Calculations on TaMoC2 (P4/mmm) with DFT-PBE yield a lowest optical phonon frequency at Γ (imaginary shown as negative) of 138.4 cm⁻¹.
With PET-OMat-S (machine-learned potential), we obtain for HfVGe₂ (hafnium vanadium germanide) (R3̄m, rhombohedral) a lowest optical phonon frequency at Γ (imaginary shown as negative) of 140.1 cm⁻¹.
With DFT-PBEsol, we obtain for Cs₂YAsSe (P6̄m2, hexagonal) (+1.6% strain applied along the [112̄0] axis) a lowest optical phonon frequency at Γ (imaginary shown as negative) of -50.49 cm⁻¹.
With MACE-MPA-0 (machine-learned potential), we obtain for TaSnC₂ (tantalum tin carbide) (P4̄m2, tetragonal) a lowest optical phonon frequency at Γ (imaginary shown as negative) of 88.28 cm⁻¹.
Calculations on antiperovskite Ca₃SnO (Pm3̄m, cubic) with DFT-PBEsol yield a lowest optical phonon frequency at Γ (imaginary shown as negative) of 115.6 cm⁻¹.
Calculations on Hg₃SSeTe (P3m1, trigonal) with DFT-PBE yield a lowest optical phonon frequency at Γ (imaginary shown as negative) of 18.30 cm⁻¹.
Calculations on orthorhombic NaTaO₃ (Pnma, orthorhombic) with DFT-PBEsol yield a lowest optical phonon frequency at Γ (imaginary shown as negative) of 60.62 cm⁻¹, a mean high-frequency relative permittivity of 5.340 and a polarization-averaged long-wavelength refractive index of 2.311.
With SevenNet-0 (machine-learned potential), we obtain for Sn2Ge3Pb3 (Pm) a lowest optical phonon frequency at Γ (imaginary shown as negative) of 25.13 cm⁻¹.
With optB88-vdW, we obtain for chalcopyrite AgInS₂ (I4̄2d, tetragonal) a lowest optical phonon frequency at Γ (imaginary shown as negative) of 32.45 cm⁻¹.
Calculations on CdSnO₃ (cadmium tin oxide) (R32, rhombohedral) with MACE-MPA-0 (machine-learned potential) yield a lowest optical phonon frequency at Γ (imaginary shown as negative) of 75.11 cm⁻¹.
With DFT (LDA), we obtain for Na₃As (sodium arsenide) (P6₃/mmc, hexagonal) a lowest optical phonon frequency at Γ (imaginary shown as negative) of 62.29 cm⁻¹.
With PET-OMat-S (machine-learned potential), we obtain for Co₃Ni₅Si₃Ge (Pm, monoclinic) a lowest optical phonon frequency at Γ (imaginary shown as negative) of 112.4 cm⁻¹.
With DFT-PBEsol, we obtain for a sheet of CoCl2 (-1.5% uniaxial strain along a shortest lattice vector) a lowest optical phonon frequency at Γ (imaginary shown as negative) of 155.9 cm⁻¹.
With MACE-MPA-0 (machine-learned potential), we obtain for Cd₂CrMoO₈ (cadmium chromium molybdenum oxide) (I4̄m2, tetragonal) a lowest optical phonon frequency at Γ (imaginary shown as negative) of -32.89 cm⁻¹.
Calculations on ScGa3O6 (P-3m1) with DFT-PBE yield a lowest optical phonon frequency at Γ (imaginary shown as negative) of 95.10 cm⁻¹.
Calculations on tetragonal BaTiO₃ (-1.5% biaxial strain parallel to (001)) with DFT-PBEsol yield a lowest optical phonon frequency at Γ (imaginary shown as negative) of 138.3 cm⁻¹, a mean high-frequency relative permittivity of 6.085, a polarization-averaged long-wavelength refractive index of 2.467 and a birefringence (n_e − n_o) of -0.181. As measured, unstrained BaTiO3 (P4mm) has an electronic permittivity of 5.4, a refractive index of 2.4 (average index) and a size of the birefringence of 0.07 (single crystal).